Simulation summary

formula & space group & system & theory & remark & result \\
\hline
orthorhombic Mg$_{2}$GeO$_{4}$ (magnesium orthogermanate) & #55 & (010) facet, slab thickness = 9.0 Å & TASK & - & electron affinity 1.3 eV \\
tetragonal CaLaRh$_{2}$ & #123 & neutral La-on-Ca antisite (LaCa), 32-site supercell & HSE06 & - & electronic density of states near the Fermi level (within about 0.4 eV) 0.334 states/eV per atom \\
monoclinic ordered AgInSe$_{1.5}$Te$_{0.5}$ & #5 & As on the Te site (AsTe), 1 in every 4 substituted & PBEsol & - & calculated HOMO-LUMO energy gap ΔE$_{HL}$ 0.000 eV \\
rhombohedral Nb$_{3}$Mo$_{4}$ & #160 & neutral Mo-on-Nb antisite (MoNb) (site 3 of 3), 28-site supercell & BEEF-vdW & - & electronic density of states near the Fermi level (within about 0.4 eV) 0.571 states/eV per atom \\
monoclinic CuSn$_{2}$Sb$_{3}$ & #9 & Pb on the Sn site (PbSn) (site 2 of 2), 1 in every 12 substituted & BEEF-vdW & doubtful: it includes the strain energy of another functional's geometry & ΔE$_{sub}$ 0.4 eV \\
Zr2Cu2GeSiSb2 & P-4m2 & neutral Zr-on-Ge antisite, 32-atom cell, from the pure elements & vdW-DF-cx & doubtful: it includes the strain energy of another functional's geometry & E$_{f}$ 2.0 eV \\
orthorhombic WV$_{2}$IrO$_{8}$ (010) surface & #44 & slab thickness = 9.9 Å & r²SCAN & - & E$_{vac}$ − E$_{F}$ 5.5 eV \\
tetragonal Ti$_{4}$Pt$_{3}$NiGe$_{4}$ & #115 & B on the Ge site (BGe) (4-fold site), 12.5% B substitution & HSE06 & - & calculated HOMO-LUMO energy gap ΔE$_{HL}$ 0.000 eV \\